Task: estimate the rev-vdW-DF2 result for Ru(acac) adsorbed on Al/Ru-terminated RuAl(110) (acac: acetylacetonate).
Answer: shortest bond from adsorbate Ru to surface Ru 2.33 Å, shortest bond from adsorbate Ru to surface Al 2.53 Å, shortest bond from adsorbate C to surface Ru 2.14 Å, shortest bond from adsorbate O to surface Al 2.08 Å, shortest bond from adsorbate O to surface Ru 2.17 Å and longest C-C bond length within the adsorbate 1.51 Å

Q: What does r2SCAN+rVV10 give for the reaction MoCl5 → MoCl4* + Cl* (dissociative adsorption) on unpassivated Ni(111) surface (in-plane supercell area 0.83 nm²)?
A: The Bader charge of the reacting Ni atom at the transition state is 0.13 e, the Bader charge of the reacting Mo atom at the transition state is 1.48 e and the Bader charge of the reacting Cl atom at the transition state is -0.53 e.

Q: What does DFT-HSE06 give for H_i near the interface of In₀.₅Ga₀.₅P grown pseudomorphically on GaAs(001) (z = 4.2 Å into GaAs from interface 1, at charge +1 1 As and 1 Ga neighbours, at charge -1 1 Ga neighbours) (remark: one site in one model; this method missed its lab check)?
A: The transition level above valence band of GaAs (+1/-1) is 0.81 eV, the transition level below conduction band of GaAs (+1/-1) is 0.44 eV, the transition level above valence band of In0.5Ga0.5P (+1/-1) is 1.17 eV and the transition level below conduction band of In0.5Ga0.5P (+1/-1) is 0.59 eV.

Task: estimate the RPBE at r2SCAN's lattice result for a nearest-neighbor Al(Zn)–Va(Te) pair in cubic zinc telluride (charge +1, Cs symmetry, local vibrational mode: the 2nd highest of 4) (remark: the structure may be metastable in r2SCAN).
Answer: harmonic wavenumber (64-site cell, one k-point) 261 cm-1

Q: What does HSE06 (relaxed in HSE06) give for V_O in a-In-Sn-O (In:Sn = 1:1) (site-averaged, E_F at the CBM, relative to ½O₂) (remark: a learned potential made the glass; not checked against measurements)?
A: The formation energy (charge +2) is 2.23 eV.

Q: What does LAK with a full core hole on r2SCAN geometries give for the mean spectrum of 8 random O atoms in amorphous In-Ga-Zn oxide (In:Ga:Zn = 5:1:6) (defect-free, quenched sample 7, 1 eV broadening, energy scale calibrated to ZnO's measured peak) (remark: such values missed their lab check; a learned potential made the glass)?
A: The onset of the O K-edge absorption (where the cross-section reaches 0.25 Mb) is 531.57 eV, the centroid of the O K-edge absorption (over 528 to 548 eV) is 538.32 eV, the peak energy of the O K-edge absorption (1st of 2 peaks) is 533.7 eV and the peak energy of the O K-edge absorption (2nd of 2 peaks) is 537.9 eV.

Q: What does LAK on r2SCAN geometries give for an O atom (bonded to 1 Ga and 2 Zn; 3.82 Å from the defect) at an O vacancy holding one H (charge +1; as H on metal; the missing O was bonded to 1 In and 2 Ga; nearest metals Ga at 1.8 Å, In at 1.9 Å, Ga at 2.8 Å, Ga at 3.3 Å and Ga at 3.4 Å) in amorphous mixed oxide of indium, gallium and zinc in the atomic proportions 2:3:1 (remark: such values missed their lab check; a learned potential made the glass)?
A: The quadrupole coupling C_Q of ¹⁷O is 4.12 MHz.

Task: estimate the harmonic transition-state theory on RPBE//rev-vdW-DF2 result for MoI₄* → MoI₃* + I* on Mo₃Si(110), Si-terminated, 3.7 N(CH₃)₂ nm⁻² precoverage (slab cell with a surface area of 1.35 nm²) (remark: the barrier may be too high, as the path starts above the reactants' lowest state; the layer rearranges into a higher form than its reference, and a lower one may exist; the search may have missed a lower arrangement of the layer; any barrier to entering the layer is left out; may be too fast, as any rise to the separated fragments isn't counted).
Answer: log10 of the reaction probability per collision from the gas (300 °C, if the layer doesn't block it) -33.1